monoclinic Cl$_8$Hg$_2$PdTl$_2$ (space group C2/m), point defect Cd$_\text{Tl}$, 1/4 substitution
functional: PBEsol+DMFT
largest long-lived d-shell local moment in the paramagnetic state: 0.668 μ_B
largest instantaneous d-shell magnetic moment: 0.870 μ_B

rhombohedral Hf$_3$N(11$\bar{2}$0) surface (space group R$\bar{3}$c), slab thickness = 11.0 Å
functional: HSE12s
near-Fermi-level density of states (DOS, window half-width ≈ 0.2 eV): 0.594 states/eV per atom

Ga5P3As2 (space group Imm2), (100) surface, 7.8 Å film
functional: DFT-r2SCAN
CBM depth below vacuum: 4.0 eV

hexagonal Ca$_3$Ga$_3$Ge$_2$Mn(10$\bar{1}$0) surface (space group P$\bar{6}$2m), slab thickness = 6.0 Å
functional: HISS
remark: doubtful: it includes the strain energy of another functional's geometry
surface energy: 1.0 J/m^2

tetragonal GaIr$_2$SiSr$_2$ (space group P4mm), point defect Cu$_\text{Si}$, 1/4 substitution
functional: DFT-r2SCAN
lattice parameter a: 4.278 Å
cell length c: 7.679 Å
average distance from the dopant site to its 4 nearest neighbors: 2.585 Å
relative variation of the volume per atom: 0.849 %

A15 triniobium tin (space group Pm$\bar{3}$n), point defect Au$_\text{Nb}$, 1/24 substitution
functional: DFT-HSE06
ΔE$_{sub}$: -0.2 eV

IrRh3 (space group Pm-3m), (111) surface, 6.6 Å film
functional: HSE12s
near-Fermi-level density of states (DOS, window half-width ≈ 0.2 eV): 0.934 states/eV per atom

TaVCrC2 (space group R3m), N substituting for C (next to 3 Ta and 3 V), 1 in 14
functional: DFT-PBEsol
ΔE$_{sub}$: -1.0 eV

In3Ga3Al2As8 (space group Cm), Si substituting for Al (site 1 of 2), 1 in 6
functional: MS1
remark: doubtful: it includes the strain energy of another functional's geometry
ΔE$_{sub}$: 2.1 eV

SrCaSn (space group F-43m), (110) surface, 8.2 Å film
functional: DFT-r2SCAN
surface energy: 0.6 J/m^2

Al$_5$Cu, (110)-oriented film, ~9 Å slab cut parallel to {111} of the cubic parent structure, with Mg occupying the outermost Al sites
functional: DFT-HSE06
calculated band-gap energy: 0.0 eV

orthorhombic Al$_6$Co$_2$RhRu$_3$ (space group Cmmm)
functional: AM05
near-Fermi-level density of states (DOS, window half-width ≈ 0.4 eV): 0.574 states/eV per atom
energy of mixing ΔE$_{mix}$ (reference states: RuCoAl$_2$ and RuRhAl$_2$, both in space group P4/mmm): 7.785 meV/atom

orthorhombic ordered W$_{0.5}$Mo$_{0.5}$Ge$_{0.5}$Si$_{1.5}$(010) surface (space group Cmcm), slab thickness = 4.0 Å
functional: DFT-r2SCAN
surface energy: 2.1 J/m^2

trigonal O$_8$RbS$_2$Sc (space group P$\bar{3}$), neutral point defect V$_\text{O}$ (4-fold site), 36-atom cell, chemical potentials of the pure elements
functional: DFT-PBEsol
ΔE$_f$: 2.5 eV

Y3MnAl3Si2 (space group P-62m), (10-10) surface, 11.8 Å film
functional: HSE03
remark: not the ground state; doubtful
work function: 2.9 eV

monoclinic ordered AlAs$_{0.25}$P$_{0.25}$Sb$_{0.5}$ (space group P2/m)
functional: DFT-HSE06
calculated band-gap energy: 0.0 eV

monoclinic MgPb$_2$Pd$_4$Y (space group C2/m)
functional: DFT-r2SCAN
near-Fermi-level density of states (DOS, window half-width ≈ 0.4 eV): 0.408 states/eV per atom

Na2Te3Mo3O16 (space group C2), neutral O vacancy (site 6 of 8), 24-atom cell, from the pure elements
functional: DFT-PBEsol
remark: doubtful: the run may have ended in a false, metastable or unconverged electronic or spin state
ΔE$_f$: 3.2 eV

Rb2CuAuBr6 (space group I4/mmm)
functional: DFT-HSE06
average volume per atom: 33 Å^3/atom

SrS2O6 (space group R3), sheet, 2 layers
functional: rVV10
calculated direct gap E$_g$,dir: 5.124 eV

AsCaLi, (001)-oriented film, approx. thickness 8 Å, Sr instead of the outermost Ca
functional: SOGGA
valence band maximum below the vacuum level: 2.1 eV

monoclinic Cu$_2$HfSe$_5$Sr$_2$ (space group C2/m)
functional: DFT-HSE06
average electron effective mass: 0.39 m_0

triclinic ordered Ir$_2$Te$_{1.25}$S$_{1.75}$ (space group P1)
functional: DFT-PBEsol
ρ: 10.77 g/cm3
average distance from each atom to its closest neighbor: 2.418 Å
lattice parameter a: 6.384 Å
cell length b: 6.528 Å
cell length c: 8.881 Å
S–neighbour distance averaged over the 4 closest atoms: 2.477 Å

MgLa2 (space group Cmcm), (100) surface, 7.6 Å film
functional: r²SCAN+D4
work function: 2.8 eV

cubic Mn$_2$NbZr (space group Fm$\bar{3}$m), point defect W$_\text{Nb}$, 1/8 substitution
functional: r²SCAN+rVV10
remark: doubtful
net spin magnetisation per cell: 3.317 μ_B

tetragonal InMg$_2$PtSr (space group I4mm), point defect Ag$_\text{In}$, 1/5 substitution
functional: DFT-r2SCAN
lattice parameter a: 4.411 Å
cell length c: 12.56 Å
average distance from the dopant site to its 5 nearest neighbors: 2.880 Å
relative variation of the volume per atom: -1.222 %

Cu2InSn (space group Pmmn)
functional: DFT-PBEsol
near-Fermi-level density of states (DOS, window half-width ≈ 0.2 eV): 0.341 states/eV per atom

TaNb6 (space group I4/mmm), neutral Ta vacancy, 35-atom cell
functional: DFT-r2SCAN
average nearest-neighbor outward relaxation at the defect site: -0.131 Å
max. displacement of host atoms: 0.134 Å

tetragonal NSc$_2$ (space group I4$_1$/amd)
functional: r²SCAN+rVV10
near-Fermi-level density of states (DOS, window half-width ≈ 0.2 eV): 0.932 states/eV per atom

monoclinic Ca$_8$CuNi$_3$ (space group Pm)
functional: BEEF-vdW
remark: doubtful: it includes the strain energy of another functional's geometry
enthalpy of formation: -0.1 eV atom⁻¹

ilmenite-type zinc metastannate, point defect Ag$_\text{Sn}$, 1/8 substitution
functional: r²SCAN+rVV10
net spin magnetisation per cell: 1 μ_B
max. atomic spin moment m$_s$: 0.379 μ_B

Ba2YAg3Bi4 (space group P-4m2), neutral Ag vacancy (5-fold site), 30-atom cell
functional: DFT-PBEsol
near-Fermi-level density of states (DOS, window half-width ≈ 0.4 eV): 0.413 states/eV per atom